{"formula": "FeCo2Ni4Au", "sg": "Pmm2", "case": "under biaxial strain of -2% in the (100) plane", "xc": "MACE-MPA-0 (machine-learned potential)", "E(ε) − E(0) [meV per atom]": 8.050, "avg. in-plane stress (+ = tension) [GPa]": -5.607}
{"formula": "AlMo", "sg": "Cmmm", "xc": "DFT-r2SCAN", "remark": "doubtful", "⟨v_F⟩ [10⁵ m/s]": 7.206}
{"formula": "CsCl-type FeRh", "measured": "saturation moment per atom = 1.85 μB (CsCl-type, polycrystal, 52.0 at.% Rh; high-temperature ferromagnetic phase, extrapolated to 0 K, magnetization)", "xc": "DFT (LDA)", "net magnetic moment μ [μ_B/atom]": 2.08}
{"formula": "WTaS4", "sg": "R3m", "xc": "PBE+D3(BJ)", "E_form [eV per atom]": -1.05}
{"formula": "ordered PbZr0.5Ti0.5O3", "sg": "Pmm2", "xc": "SCAN", "remark": "doubtful: it includes the strain energy of another functional's geometry", "E_form [eV per atom]": -2.69}
{"formula": "NbNiAl2", "sg": "I-4m2", "xc": "DFT-PBE", "lowest ω_opt(Γ) (< 0 if imaginary) [cm-1]": 131.1}
{"formula": "ordered Ga0.5Al0.5N", "sg": "Pmn2_1", "xc": "WC", "average electron effective mass [m0]": 0.24}
{"formula": "In3PSb2", "sg": "Imm2", "case": "ε_[100] = -0.75%, uniaxial", "xc": "MACE-MPA-0 (machine-learned potential)", "volume [Å^3/atom]": 32.4}